{"compound": "ScF3(100) at its fivefold site", "system": "ligand transfer F* + AlCl(CH3)2 → Cl* + AlF(CH3)2, which hands Cl to a top Sc atom (originally bonded to 5 F; already with 2 Cl in place of as many F), 1.62 nm² cell", "method": "rev-vdW-DF2//r²SCAN+rVV10", "remark": "r2SCAN+rVV10 missed its lab check on barriers; a lower path may exist; other bonds change too; the barrier may be largely the molecule's release from another site", "activation barrier (from the adsorbed state) [eV]": 1.52, "transition-state energy (relative to the separated reactants) [eV]": -0.45, "reverse barrier (from the adsorbed products) [eV]": 0.79, "overall barrier (largest rise from any state to a later one, desorption included) [eV]": 1.73}
{"compound": "GaSb(110) clean surface", "system": "reaction Bi(CH3)3(g) → Bi(CH3)2* + CH3* (dissociative adsorption; Bi(CH3)2 goes to the Sb atom and CH3 to the Ga atom) at two bonded surface atoms (bare Ga and bare Sb), 1.58 nm² surface cell", "method": "r²SCAN+rVV10", "remark": "not checked against measurements", "adsorption energy before reaction (negative if bound) [eV]": -0.86, "reaction energy (from the separated reactants to the product) [eV]": -1.52}
{"compound": "molybdenum monocarbide", "space_group": "#187", "system": "Pd_C center", "method": "r2SCAN meta-GGA", "Bader charge of Pd [e]": -0.54, "magnetic moment of Pd [μB]": 0, "relaxation volume [Å³]": 14.1, "shortest Pd-Mo distance [Å]": 2.38, "shortest Pd-C distance [Å]": 2.80}
{"compound": "reaction of the HF2⁻ anion with Si(OH)2F–OSi(OH)3 (model compound for SiO2) that cleaves the Si–O linkage in water", "system": "cluster-continuum, 1 added explicit waters, etchant at 1 M, addition–elimination via an adduct", "method": "ωB97M-V/SMD//B3LYP-D4", "remark": "this method missed its lab check; with so few waters the separated reactants lie too high, so the etchant seems too reactive", "electronic energy of the reactant complex relative to the separated reactants [kJ/mol]": -82.2, "electronic energy of the first transition state relative to the separated reactants (Si-F forms) [kJ/mol]": -57.8, "electronic energy of the intermediate relative to the separated reactants (adduct) [kJ/mol]": -78.0, "electronic energy of the second transition state relative to the separated reactants (Si-O breaks and H transfer) [kJ/mol]": -43.1, "electronic energy of the product complex relative to the separated reactants [kJ/mol]": -101.8}
{"compound": "a regular Al-O bond near the interface of Al2O3 on In-terminated InAs(001)", "system": "2.4 Å into the amorphous Al2O3 from interface 1, the upper cation-terminated (001) face of InAs against Al2O3, total charge 0, reaction: among the atoms of Al-O + H2, a step that breaks O-Al, O-Al, Al-O, Al-O, Al-O, Al-O and H-H and forms In-H, Al-O, Al-O, O-Al and O-H", "method": "RPBE", "remark": "one path at one site in one model; not checked against measurements", "energy of the initial state relative to the neutral site alone and H2 in the gas [eV]": 0.77, "energy of the final state relative to the neutral site alone and H2 in the gas [eV]": 0.87}
{"compound": "the reactant complex of the gas-phase abstraction Al(CH3CH(CH3)O)(CH3)2 + Cl → Al(CH3C(CH3)O)(CH3)2 + HCl", "system": "doublet", "method": "r²SCAN-D4//ωB97X-D3(BJ)", "remark": "not checked against measurements", "enthalpy at 298 K relative to the separated reactants [kJ/mol]": -217.5}
{"compound": "α-cristobalite SiO2(101) slab with single (Q3) silanols at a coverage of 4.9 nm⁻²", "system": "C atom (in C4H13N2OZr; bonded to 3 H and N; C-N 1.45 Å) of the adsorbed product of the step O-Zr(NMe2)3* + H2O → O-Zr(NMe2)2(OH)* + HNMe2 (earlier: Zr(NMe2)4 binds at O-H and loses NMe2 as HNMe2), adsorbed at an areal density of 0.61/nm²", "method": "HSE06 ΔSCF on r²SCAN+rVV10 geometries", "remark": "not checked against measurements; the product may have lower forms", "core-level C 1s binding-energy shift (relative to C bonded to 3 H and N in gaseous Zr(NMe2)4, a mean over 8 such atoms) [eV]": 0.73}
{"compound": "hydrolysis of the Si–O bond in the SiO2 cluster model Si(OSiH3)(OH)2-OSiH3 by H2O in aqueous solution", "system": "associative path, 1 extra explicit water, pure water", "method": "LC-ωPBE-D3(BJ)/SMD//B3LYP-D4", "remark": "this method missed its lab check", "Gibbs energy of the reactant complex relative to the separated reactants (25 °C) [kJ/mol]": 15.5, "Gibbs energy of the first transition state relative to the separated reactants (Si-O forms and 2 H transfers, 25 °C) [kJ/mol]": 111.4, "Gibbs energy of the intermediate relative to the separated reactants (adduct, 25 °C) [kJ/mol]": 79.6, "Gibbs energy of the second transition state relative to the separated reactants (Si-O breaks, 25 °C) [kJ/mol]": 81.3, "Gibbs energy of the product complex relative to the separated reactants (25 °C) [kJ/mol]": 29.7}